Simulation summary

r²SCAN+U+rVV10 gives Rb2VI2Cl4 (space group I4/mmm) a V-projected spin moment magnitude from a calculation with spin-orbit coupling of 1.03 μB and a total spin magnetic moment with spin-orbit coupling of 1.01 μB per formula unit.

r²SCAN+rVV10 gives orthorhombic CsK2PuCl5 (space group Immm) a Pu-projected spin moment magnitude from a calculation with spin-orbit coupling of 5.10 μB and a total spin magnetic moment with spin-orbit coupling of 5.85 μB per formula unit.

r²SCAN gives cubic TiFeIrGe (space group F-43m) a Fe-projected spin moment magnitude from a calculation with spin-orbit coupling of 2.08 μB.

r²SCAN predicts that tetragonal Sc3VPt12 (space group P4/mmm) has a V-projected spin moment magnitude from a calculation with spin-orbit coupling of 1.31 μB.

r²SCAN gives cubic ZrNi4Sn (space group F-43m) a Ni-projected spin moment magnitude from a calculation with spin-orbit coupling of 0.19 μB and a total spin magnetic moment with spin-orbit coupling of 0.58 μB per formula unit.

r²SCAN gives hexagonal Hf3Mn2In3 (space group P-62m) a Hf-projected spin moment magnitude from a calculation with spin-orbit coupling of 0.31 μB, a Mn-projected spin moment magnitude from a calculation with spin-orbit coupling of 3.25 μB and a total spin magnetic moment with spin-orbit coupling of 4.98 μB per formula unit.

r²SCAN gives tetragonal TBCCO-2212 (Tl2Ba2CaCu2O8) (space group I4/mmm) a Cu-projected spin moment magnitude from a calculation with spin-orbit coupling of 0.43 μB.

r²SCAN+rVV10 gives PdUSe6 (space group P-1) a U-projected spin moment magnitude from a calculation with spin-orbit coupling of 1.02 μB.

r²SCAN+U predicts that LiTl3Cr2Cl9 (space group P-3m1) has a Cr-projected spin moment magnitude from a calculation with spin-orbit coupling of 3.12 μB and a total spin magnetic moment with spin-orbit coupling of 7.00 μB per formula unit.

r²SCAN predicts that NiRhCuSn (space group F-43m) has a Ni-projected spin moment magnitude from a calculation with spin-orbit coupling of 0.19 μB and a total spin magnetic moment with spin-orbit coupling of 0.29 μB per formula unit.

r²SCAN predicts that Ba3CuOs2O9 (space group C2/m) has a Cu-projected spin moment magnitude from a calculation with spin-orbit coupling of 0.57 μB and an Os-projected spin moment magnitude from a calculation with spin-orbit coupling of 1.04 μB.

r²SCAN+U gives monoclinic Ca2FeTaO6 (space group P21/m) a Fe-projected spin moment magnitude from a calculation with spin-orbit coupling of 3.97 μB.

r²SCAN+rVV10 predicts that Tl2Ce2PaS6 (space group C2/m) has a Ce-projected spin moment magnitude from a calculation with spin-orbit coupling of 0.99 μB, a Pa-projected spin moment magnitude from a calculation with spin-orbit coupling of 0.78 μB and a total spin magnetic moment with spin-orbit coupling of 2.91 μB per formula unit.

r²SCAN+U gives trigonal TlCaUCl6 (space group P-31c) a U-projected spin moment magnitude from a calculation with spin-orbit coupling of 2.61 μB and a total spin magnetic moment with spin-orbit coupling of 2.90 μB per formula unit.

r²SCAN+rVV10 predicts that Na2CeYTe4 (space group P2/m) has a Ce-projected spin moment magnitude from a calculation with spin-orbit coupling of 1.03 μB.

r²SCAN gives CuSb3(PO4)6 (space group R3) a Cu-projected spin moment magnitude from a calculation with spin-orbit coupling of 1.14 μB and a total spin magnetic moment with spin-orbit coupling of 2.00 μB per formula unit.

r²SCAN+rVV10 gives hexagonal U3NbSb5 (space group P63/mcm) a U-projected spin moment magnitude from a calculation with spin-orbit coupling of 2.31 μB.

r²SCAN+rVV10 predicts that trigonal KSrPuCl6 (space group P-31c) has a Pu-projected spin moment magnitude from a calculation with spin-orbit coupling of 4.55 μB and a total spin magnetic moment with spin-orbit coupling of 4.86 μB per formula unit.

r²SCAN predicts that hexagonal plutonium(III) oxysulfide (Pu2O2S) (space group P63/mmc) has a Pu-projected spin moment magnitude from a calculation with spin-orbit coupling of 4.12 μB and a total spin magnetic moment with spin-orbit coupling of 4.84 μB per formula unit.

r²SCAN gives TiPt (space group P21/m) a Ti-projected spin moment magnitude from a calculation with spin-orbit coupling of 0.34 μB.

r²SCAN+U+rVV10 predicts that trigonal FeIrBr6 (space group P-31c) has a Fe-projected spin moment magnitude from a calculation with spin-orbit coupling of 3.98 μB.

r²SCAN+U+rVV10 predicts that RbMnI2Cl (space group P4/mmm) has a Mn-projected spin moment magnitude from a calculation with spin-orbit coupling of 4.40 μB.

r²SCAN+rVV10 predicts that rhombohedral SrEuTe2 (space group R-3m) has a Eu-projected spin moment magnitude from a calculation with spin-orbit coupling of 6.87 μB and a total spin magnetic moment with spin-orbit coupling of 6.98 μB per formula unit.

r²SCAN predicts that Mn2PtGe (space group P4/mmm) has a Mn-projected spin moment magnitude from a calculation with spin-orbit coupling of 3.87 μB.